Calculated properties

Compound, Symmetry, System, Method, Atomic volume [Å³/atom]
PbGe2Se3, "P-3m1, #164", +1.6% biaxial strain in the (0001) plane, PBE, 25.5
ordered Cd0.75Hg0.25Se0.75Te0.25, "P3m1, #156", -, PBEsol+D3(BJ), 28.7
ordered Sn0.2Si0.8C, "R3m, #160", +1.5% biaxial strain in the (0001) plane, GFN1-xTB (tight binding), 11.9
ordered In0.5Ga0.5, "Pm-3m, #221", -, r2SCAN, 22.5